DFT results

Compound & Case & Functional & Remark & Reaction free energy ΔG (T = 25 °C, p = 1 bar for each gas) [eV] & Reaction free energy ΔG (T = 400 °C, p = 1 bar for each gas) [eV] & Reaction free energy ΔG (T = 900 °C, p = 1 bar for each gas) [eV] \\
\hline
porous OSG low-k dielectric (SiCOH) with Si:CH3 = 3:2 (represented by Si$_{27}$C$_{18}$O$_{45}$H$_{54}$) & reaction Si-O + HF → Si-F + H-O of one molecule with one Si-O bond, attack at the Si of one SiO3C1 unit, 1.63 Å bond taken as typical, leaving O shared by 2 Si with a bridging angle of 133° & r²SCAN+rVV10 & this method missed its lab check on reaction energies; the glass is a bond-switching model & 0.13 & 0.69 & 1.40 \\
hydrogenated amorphous silicon carbonitride (SiCN:H) with 39% H (modelled as Si36N22C28H54) & reaction Si-C + H2S → Si-SH + H-C of one molecule with one Si-C bond, at one 1.84 Å bond picked as typical, with the attacked Si bonded to 2 N and 2 C, and the leaving C to 2 H and 2 Si at angles of 106°, 113° and 114° to the bond & r²SCAN+rVV10 & this method missed its lab check on reaction energies; the glass is a bond-switching model & 1.38 & 2.02 & 2.83 \\
Si$_{2}$N$_{2}$O in the amorphous state & reaction Si-O + HF → Si-F + H-O of one molecule with one Si-O bond, attack at the Si of one SiO1N3 unit, 1.64 Å bond taken as typical, leaving O shared by 2 Si with a bridging angle of 122° & r²SCAN+rVV10 & this method missed its lab check on reaction energies; a learned potential made the glass; other bonds change too; the attacked bond doesn't fully break & 1.66 & 2.27 & 3.06 \\
amorphous SiBCN with 8 at.% H (Si$_{28}$B$_{24}$N$_{54}$C$_{8}$H$_{10}$ model) & reaction Si-C + H2 → Si-H + H-C of one molecule with one Si-C bond, scission of a representative 1.9 Å bond, with 3 N and 1 C around the attacked silicon and 2 B and 2 Si around the leaving carbon, whose other bonds lie 99°, 107° and 119° from it & r²SCAN+rVV10 & this method missed its lab check on reaction energies; the glass is a bond-switching model; this glass's gap and easiest reactions may be those of defects & 1.24 & 1.75 & 2.44 \\